Crystal & Symmetry & System & Theory & Remark & Surface energy [J/m2] \\
\hline
Co2Ni7 & P-31m & (11-20) surface, 8.5 Å film & r²SCAN & - & 2.51 \\
orthorhombic Hf3GaN & Cmcm, orthorhombic & (110) surface plane, d_slab = 6.4 Å & PET-OMAD-S (machine-learned potential) & - & 2.10 \\
trigonal Ru3CuAl2 & P-3m1, trigonal & (11-20) surface plane, d_slab = 8.4 Å & HSE & doubtful: it includes the strain energy of another functional's geometry & 2.28 \\
orthorhombic SrZnO2 & Pna21, orthorhombic & (010) surface plane, d_slab = 10.8 Å & optPBE-vdW & doubtful: it includes the strain energy of another functional's geometry & 0.79 \\
tetragonal Mn2CoAl & P4mm, tetragonal & (110) surface plane, d_slab = 4.0 Å & HSE & doubtful: it includes the strain energy of another functional's geometry & 1.34 \\
ZrAu2Al & Fm-3m & (110) surface, 7.0 Å film & r2SCAN+SOC & - & 1.39 \\
rhombohedral MnNiSe3 & R-3, rhombohedral & (10-11) surface plane, d_slab = 10.1 Å & GGA-PBEsol & - & 0.74 \\
rhombohedral ScInTe2 & R-3m, rhombohedral & (10-10) surface plane, d_slab = 10.8 Å & HSE & doubtful: it includes the strain energy of another functional's geometry & 0.65 \\
orthorhombic Au5Ag6Cu & Immm, orthorhombic & (001) surface plane, d_slab = 6.0 Å & PET-OMat-S (machine-learned potential) & - & 0.83 \\
tetragonal CaMg2Y3 & P4/mmm, tetragonal & (110) surface plane, d_slab = 10.6 Å & PET-OMAD-S (machine-learned potential) & - & 0.79 \\
tetragonal Fe4CoPt2Ni & P4mm, tetragonal & (110) surface plane, d_slab = 9.4 Å & HSE & doubtful: it includes the strain energy of another functional's geometry & 2.07 \\
In3GaPAs3 & P3m1 & (11-20) surface, 6.3 Å film & r2SCAN+D4 & - & 0.67 \\
heazlewoodite-type Ni3Se2 & - & (0001) surface plane, d_slab = 19.0 Å & DFT-LDA & doubtful: it includes the strain energy of another functional's geometry & 1.63 \\
orthorhombic LaCoO3 & Pnma, orthorhombic & (100) surface plane, d_slab = 8.0 Å & r²SCAN & - & 1.27 \\
orthorhombic MgLa3Pt2AuIn2 & Amm2, orthorhombic & (110) surface plane, d_slab = 8.0 Å & r²SCAN & - & 1.09 \\
tetragonal PtAu3 & P4/mmm, tetragonal & (110) surface plane, d_slab = 4.1 Å & PET-OMat-S (machine-learned potential) & - & 1.14 \\
orthorhombic Cu2GeS3 & Cmc21, orthorhombic & (100) surface plane, d_slab = 11.0 Å & SevenNet-0 (machine-learned potential) & - & 0.23 \\
orthorhombic SrO2 & Immm, orthorhombic & (001) surface plane, d_slab = 9.7 Å & MACE-MPA-0 (machine-learned potential) & - & 0.61 \\
Ba2SnTe3 & C2/c & (001) surface, 13.6 Å film & GGA-PBEsol & - & 0.34 \\
AuAg2Sn & I-4m2 & (100) surface, 8.6 Å film & MACE-MPA-0 (machine-learned potential) & - & 0.63 \\
monoclinic Na2ZrSe3 & C2/m, monoclinic & (010) surface plane, d_slab = 6.0 Å & MACE-MPA-0+D3(BJ) (machine-learned potential) & - & 0.95 \\
tetragonal TaNb4Mn5 & P4/mmm, tetragonal & (101) surface plane, d_slab = 8.9 Å & N12 & doubtful: it includes the strain energy of another functional's geometry & 3.41 \\
tetragonal Ca3Al2O6 & I4/mmm, tetragonal & (101) surface plane, d_slab = 3.6 Å & vdW-DF3-opt1 & doubtful: it includes the strain energy of another functional's geometry & 1.15 \\
monoclinic Ca3Pd2Sn3 & C2/m, monoclinic & (010) surface plane, d_slab = 9.2 Å & HSE12s & doubtful: it includes the strain energy of another functional's geometry & 0.95 \\